First-principles data

Calculations on PrGeSi [I41md, tetragonal] with r2SCAN yield a hyperbolic bandwidth of 0.00 eV, a CIELAB chroma of 6, a L* colour parameter of 83, an a* value of 0.00, a b* (yellowness/blueness) of 6 and a minimum plasma energy over polarizations of 5.24 eV.
Calculations on Bi2O2(BO3) [Cmc21] with r2SCAN yield a hyperbolic bandwidth of 0.46 eV, a CIELAB chroma of 6, a L* colour parameter of 42, an a* value of -6, a b* (yellowness/blueness) of -2 and a minimum plasma energy over polarizations of 1.18 eV.
With r2SCAN, we obtain for HfMoAl [Amm2, orthorhombic] a hyperbolic bandwidth of 0.00 eV, a CIELAB chroma of 3, a L* colour parameter of 80.8, an a* value of 1, a b* (yellowness/blueness) of 2 and a minimum plasma energy over polarizations of 2.28 eV.
With r2SCAN, we obtain for Zr6MoZn5 [Cmmm, orthorhombic] a hyperbolic bandwidth of 0.00 eV, a CIELAB chroma of 2, a L* colour parameter of 79, an a* value of -1, a b* (yellowness/blueness) of 2 and a minimum plasma energy over polarizations of 1.94 eV.